1. cubic copper (Fm-3m), In-Pd complex formed by replacing two Cu atoms with one In and one Pd, 108-site cell, d_pair = 2.63 Å, site-to-site distance 2.53 Å, 4 host neighbors in common: DFT-r2SCAN change in the relaxation volume on pairing 0.2 Å³, largest displacement of a host atom 0.11 Å, Bader charge of In 0.48 e, shortest In-Cu distance 2.58 Å, displacement of In off the lattice site 0.04 Å, Bader charge of Pd -0.45 e